r2SCAN+U predicts that AsNb$_{7}$NiO$_{32}$V$_{7}$ [#1] (remark: the magnetic order is undecided) has a largest atomic moment of 1.67 μB, a magnetisation of 0.16 T and a lead of parallel spins over the best other order of -11 meV per magnetic atom.

r²SCAN predicts that AsGdGe$_{39}$S$_{7}$Se$_{32}$ [#1] (remark: the magnetic order is undecided) has a largest atomic moment of 6.98 μB.

r2SCAN+rVV10 predicts that CsTi9Sn3Bi4 [P-6m2] has a largest atomic moment of 0.70 μB, a magnetisation of 0.01 T, a size of the spin polarisation at Fermi level of 38 % and a lead of parallel spins over the best other order of -11 meV per magnetic atom.

r2SCAN+rVV10 gives KBa2As [Cmcm] a largest atomic moment of 0.06 μB, a magnetisation of 0.00 T, a size of the spin polarisation at Fermi level of 0.00 % and a lead of parallel spins over the best other order of -6.4 meV per magnetic atom.

r²SCAN gives La$_{7}$O$_{16}$ [#8] (remark: the magnetic order is undecided) a largest atomic moment of 0.28 μB, a magnetisation of 0.03 T and a lead of parallel spins over the best other order of 0.0 meV per magnetic atom.

HSE predicts that pyrophanite (MnTiO3) [R-3] has a largest atomic moment of 4.17 μB, a magnetisation of 0.00 T and a lead of parallel spins over the best other order of -39 meV per magnetic atom. When it is measured, the ordered moment is 4.55 μB (trigonal, for Mn, 4.2 K).

r²SCAN predicts that Bi$_{5}$Ir$_{2}$O$_{12}$ [#12] has a largest atomic moment of 0.25 μB, a magnetisation of 0.00 T, a size of the spin polarisation at Fermi level of 0.00 % and a lead of parallel spins over the best other order of -6 meV per magnetic atom.

r²SCAN predicts that Al$_{2}$CoV$_{9}$ [#165] (remark: the magnetic order is undecided) has a largest atomic moment of 0.59 μB, a magnetisation of 0.05 T, a size of the spin polarisation at Fermi level of 10 % and a lead of parallel spins over the best other order of 3 meV per magnetic atom.

r2SCAN+D4 gives O$_{31}$V$_{13}$ [#174] (remark: the magnetic order is undecided) a largest atomic moment of 0.60 μB, a magnetisation of 0.06 T and a size of the spin polarisation at Fermi level of 100 %.

r²SCAN predicts that Ta3Co2Ga2 [I4/mmm] (remark: the magnetic order is undecided) has a largest atomic moment of 1.61 μB, a magnetisation of 0.00 T, a size of the spin polarisation at Fermi level of 0.00 % and a lead of parallel spins over the best other order of -1 meV per magnetic atom.

r²SCAN predicts that Au$_{2}$IrTi$_{2}$ [#139] has a largest atomic moment of 0.50 μB, a magnetisation of 0.00 T, a size of the spin polarisation at Fermi level of 0.00 % and a lead of parallel spins over the best other order of -18.5 meV per magnetic atom.

r2SCAN+U predicts that GeMgNiO$_{4}$ [#74] has a largest atomic moment of 1.69 μB, a magnetisation of 0.00 T and a lead of parallel spins over the best other order of -8 meV per magnetic atom.

r2SCAN+U predicts that Al$_{3}$O$_{6}$V [#2] has a largest atomic moment of 1.49 μB, a magnetisation of 0.00 T and a lead of parallel spins over the best other order of -46 meV per magnetic atom.

r²SCAN gives ScCo2Si [Fm-3m] a largest atomic moment of 1.04 μB, a magnetisation of 0.00 T, a size of the spin polarisation at Fermi level of 0.00 % and a lead of parallel spins over the best other order of -10 meV per magnetic atom.

r2SCAN+rVV10 gives CsGdO$_{2}$ [#194] a largest atomic moment of 6.87 μB, a magnetisation of 0.00 T and a lead of parallel spins over the best other order of -4 meV per magnetic atom.

r2SCAN+U+rVV10 gives Ca$_{3}$CoHfO$_{6}$ [#15] a largest atomic moment of 2.60 μB, a magnetisation of 0.00 T and a lead of parallel spins over the best other order of -1 meV per magnetic atom.